Simulation summary

Crystal; Symmetry; Case; Method; Result
Cd2PCl; R3m; (11-20) surface plane, 8.6 Å thick film; DFT-LDA; ionization energy 5.6 eV
VCo3N; P4/mmm; -; DFT (PBEsol); "density of states within about 0.4 eV of the Fermi level 1.193 states/eV per atom; spin polarisation near the Fermi level -26.61 %"